melt-quenched amorphous TaAlOx (Ta:Al = 55:45); r2SCAN+rVV10 (remark: a learned potential made the glass); harmonic specific heat at 100 K 0.141 J g⁻¹ K⁻¹; harmonic specific heat at 150 K 0.218 J g⁻¹ K⁻¹; harmonic specific heat at 200 K 0.281 J g⁻¹ K⁻¹; harmonic specific heat at 250 K 0.330 J g⁻¹ K⁻¹; harmonic specific heat at 300 K 0.369 J g⁻¹ K⁻¹; harmonic specific heat at 400 K 0.420 J g⁻¹ K⁻¹
melt-quenched amorphous Si–Se (46 at.% Si and 54 at.% Se); r2SCAN+rVV10 (remark: a learned potential made the glass); harmonic specific heat at 100 K 0.232 J g⁻¹ K⁻¹; harmonic specific heat at 150 K 0.299 J g⁻¹ K⁻¹; harmonic specific heat at 200 K 0.344 J g⁻¹ K⁻¹; harmonic specific heat at 250 K 0.373 J g⁻¹ K⁻¹; harmonic specific heat at 300 K 0.392 J g⁻¹ K⁻¹; harmonic specific heat at 400 K 0.415 J g⁻¹ K⁻¹
melt-quenched amorphous TaSiN (atomic ratio Ta:Si:N = 60:20:20); r²SCAN (remark: a learned potential made the glass; some cells are partly ordered); harmonic specific heat at 100 K 0.108 J g⁻¹ K⁻¹; harmonic specific heat at 150 K 0.140 J g⁻¹ K⁻¹; harmonic specific heat at 200 K 0.160 J g⁻¹ K⁻¹; harmonic specific heat at 250 K 0.174 J g⁻¹ K⁻¹; harmonic specific heat at 300 K 0.184 J g⁻¹ K⁻¹; harmonic specific heat at 400 K 0.195 J g⁻¹ K⁻¹
melt-quenched amorphous (Zr0.83Hf0.17)O2; r2SCAN+rVV10 (remark: a learned potential made the glass); harmonic specific heat at 100 K 0.159 J g⁻¹ K⁻¹; harmonic specific heat at 150 K 0.250 J g⁻¹ K⁻¹; harmonic specific heat at 200 K 0.322 J g⁻¹ K⁻¹; harmonic specific heat at 250 K 0.374 J g⁻¹ K⁻¹; harmonic specific heat at 300 K 0.412 J g⁻¹ K⁻¹; harmonic specific heat at 400 K 0.459 J g⁻¹ K⁻¹
melt-quenched amorphous ZnSnGaOx (Zn:Sn:Ga = 56:24:20); r2SCAN+rVV10 (remark: a learned potential made the glass); harmonic specific heat at 500 K 0.525 J g⁻¹ K⁻¹; harmonic specific heat at 600 K 0.540 J g⁻¹ K⁻¹
a-Zr–Ir–Ta (57 at.% Zr, 26 at.% Ir and 17 at.% Ta); r²SCAN (remark: a learned potential made the glass); harmonic specific heat at 100 K 0.140 J g⁻¹ K⁻¹; harmonic specific heat at 150 K 0.163 J g⁻¹ K⁻¹; harmonic specific heat at 200 K 0.173 J g⁻¹ K⁻¹; harmonic specific heat at 250 K 0.178 J g⁻¹ K⁻¹; harmonic specific heat at 300 K 0.181 J g⁻¹ K⁻¹; harmonic specific heat at 400 K 0.184 J g⁻¹ K⁻¹
melt-quenched amorphous aluminum titanium oxide (Ti/(Al+Ti) = 0.13); r2SCAN+rVV10 (remark: a learned potential made the glass); harmonic specific heat at 500 K 0.978 J g⁻¹ K⁻¹; harmonic specific heat at 600 K 1.03 J g⁻¹ K⁻¹
melt-quenched amorphous Ag–Ge–Sb–Se (7 at.% Ag, 7 at.% Ge, 25 at.% Sb and 61 at.% Se); r2SCAN+rVV10 (remark: a learned potential made the glass); harmonic specific heat at 100 K 0.206 J g⁻¹ K⁻¹; harmonic specific heat at 150 K 0.237 J g⁻¹ K⁻¹; harmonic specific heat at 200 K 0.251 J g⁻¹ K⁻¹; harmonic specific heat at 250 K 0.259 J g⁻¹ K⁻¹; harmonic specific heat at 300 K 0.263 J g⁻¹ K⁻¹; harmonic specific heat at 400 K 0.267 J g⁻¹ K⁻¹
amorphous Hf60Sr35Sc5 oxide; r2SCAN+rVV10 (remark: a learned potential made the glass); harmonic specific heat at 500 K 0.359 J g⁻¹ K⁻¹; harmonic specific heat at 600 K 0.369 J g⁻¹ K⁻¹
amorphous Ge8Se60Te32; r2SCAN+rVV10 (remark: a learned potential made the glass); harmonic specific heat at 100 K 0.202 J g⁻¹ K⁻¹; harmonic specific heat at 150 K 0.231 J g⁻¹ K⁻¹; harmonic specific heat at 200 K 0.244 J g⁻¹ K⁻¹; harmonic specific heat at 250 K 0.251 J g⁻¹ K⁻¹; harmonic specific heat at 300 K 0.255 J g⁻¹ K⁻¹; harmonic specific heat at 400 K 0.259 J g⁻¹ K⁻¹
amorphous In55Ge21Sn14W10 oxide; r2SCAN+rVV10 (remark: a learned potential made the glass); harmonic specific heat at 100 K 0.168 J g⁻¹ K⁻¹; harmonic specific heat at 150 K 0.242 J g⁻¹ K⁻¹; harmonic specific heat at 200 K 0.299 J g⁻¹ K⁻¹; harmonic specific heat at 250 K 0.342 J g⁻¹ K⁻¹; harmonic specific heat at 300 K 0.374 J g⁻¹ K⁻¹; harmonic specific heat at 400 K 0.415 J g⁻¹ K⁻¹
melt-quenched amorphous HfTiSrOx (Hf:Ti:Sr = 75:16:9); r2SCAN+rVV10 (remark: a learned potential made the glass); harmonic specific heat at 500 K 0.360 J g⁻¹ K⁻¹; harmonic specific heat at 600 K 0.372 J g⁻¹ K⁻¹
melt-quenched amorphous LaZrHfTiOx (La:Zr:Hf:Ti = 63:16:12:9); r2SCAN+rVV10 (remark: a learned potential made the glass); harmonic specific heat at 500 K 0.399 J g⁻¹ K⁻¹; harmonic specific heat at 600 K 0.409 J g⁻¹ K⁻¹
melt-quenched amorphous Si–C–O–H (11 at.% Si, 69 at.% C, 7 at.% O and 13 at.% H, density 2.649 g/cm³); r2SCAN+rVV10 (remark: a learned potential made the glass); harmonic specific heat at 500 K 1.21 J g⁻¹ K⁻¹; harmonic specific heat at 600 K 1.36 J g⁻¹ K⁻¹
melt-quenched amorphous zirconium barium oxide (Ba/(Zr+Ba) = 0.14); r2SCAN+rVV10 (remark: a learned potential made the glass); harmonic specific heat at 100 K 0.178 J g⁻¹ K⁻¹; harmonic specific heat at 150 K 0.271 J g⁻¹ K⁻¹; harmonic specific heat at 200 K 0.343 J g⁻¹ K⁻¹; harmonic specific heat at 250 K 0.395 J g⁻¹ K⁻¹; harmonic specific heat at 300 K 0.432 J g⁻¹ K⁻¹; harmonic specific heat at 400 K 0.479 J g⁻¹ K⁻¹
melt-quenched amorphous Ag–Si–Sb–Te (5 at.% Ag, 23 at.% Si, 21 at.% Sb and 51 at.% Te); r2SCAN+rVV10 (remark: a learned potential made the glass); harmonic specific heat at 100 K 0.175 J g⁻¹ K⁻¹; harmonic specific heat at 150 K 0.202 J g⁻¹ K⁻¹; harmonic specific heat at 200 K 0.216 J g⁻¹ K⁻¹; harmonic specific heat at 250 K 0.224 J g⁻¹ K⁻¹; harmonic specific heat at 300 K 0.230 J g⁻¹ K⁻¹; harmonic specific heat at 400 K 0.235 J g⁻¹ K⁻¹
a-Mo–Ni–Nb (56 at.% Mo, 32 at.% Ni and 12 at.% Nb); r²SCAN (remark: a learned potential made the glass); harmonic specific heat at 500 K 0.291 J g⁻¹ K⁻¹; harmonic specific heat at 600 K 0.293 J g⁻¹ K⁻¹
melt-quenched amorphous Ge–S (44 at.% Ge and 56 at.% S); r2SCAN+rVV10 (remark: a learned potential made the glass); harmonic specific heat at 500 K 0.481 J g⁻¹ K⁻¹; harmonic specific heat at 600 K 0.486 J g⁻¹ K⁻¹
melt-quenched amorphous Ge–As–Te (10 at.% Ge, 13 at.% As and 77 at.% Te); r2SCAN+rVV10 (remark: a learned potential made the glass); harmonic specific heat at 100 K 0.176 J g⁻¹ K⁻¹; harmonic specific heat at 150 K 0.195 J g⁻¹ K⁻¹; harmonic specific heat at 200 K 0.204 J g⁻¹ K⁻¹; harmonic specific heat at 250 K 0.208 J g⁻¹ K⁻¹; harmonic specific heat at 300 K 0.211 J g⁻¹ K⁻¹; harmonic specific heat at 400 K 0.213 J g⁻¹ K⁻¹
amorphous Sn73W19In8 oxide; r2SCAN+rVV10 (remark: a learned potential made the glass); harmonic specific heat at 500 K 0.420 J g⁻¹ K⁻¹; harmonic specific heat at 600 K 0.435 J g⁻¹ K⁻¹
amorphous W53B37N5Ta5; r²SCAN (remark: a learned potential made the glass); harmonic specific heat at 500 K 0.204 J g⁻¹ K⁻¹; harmonic specific heat at 600 K 0.210 J g⁻¹ K⁻¹
amorphous Fe58Cr32B10; r²SCAN (remark: a learned potential made the glass); harmonic specific heat at 500 K 0.477 J g⁻¹ K⁻¹; harmonic specific heat at 600 K 0.483 J g⁻¹ K⁻¹
melt-quenched amorphous InZnZrOx (In:Zn:Zr = 40:37:23); r2SCAN+rVV10 (remark: a learned potential made the glass); harmonic specific heat at 100 K 0.192 J g⁻¹ K⁻¹; harmonic specific heat at 150 K 0.279 J g⁻¹ K⁻¹; harmonic specific heat at 200 K 0.344 J g⁻¹ K⁻¹; harmonic specific heat at 250 K 0.390 J g⁻¹ K⁻¹; harmonic specific heat at 300 K 0.423 J g⁻¹ K⁻¹; harmonic specific heat at 400 K 0.463 J g⁻¹ K⁻¹
a-W–Ir (63 at.% W and 37 at.% Ir); r²SCAN (remark: a learned potential made the glass; some cells are partly ordered); harmonic specific heat at 500 K 0.131 J g⁻¹ K⁻¹; harmonic specific heat at 600 K 0.132 J g⁻¹ K⁻¹